The etch step (*O)2Si(OH)2 + HF(g) → (*O)SiF(OH)2 + *OH (HF breaking the Si-O back bond) on amorphous SiO2 with a surface OH concentration of 4.1 × 10¹⁴ cm⁻² (Si site with initial Si–O bond lengths of 1.60, 1.63, 1.64 and 1.64 Å, cell area 1.45 nm²) was studied in HSE06-D3(BJ)//r2SCAN+rVV10 (remark: not checked against measurements; one patch of a glass that a learned potential made; one site of one small amorphous model; the surface is metastable, as it has a lower form), where its E_ads before reaction (negative = bound) equals -0.57 eV.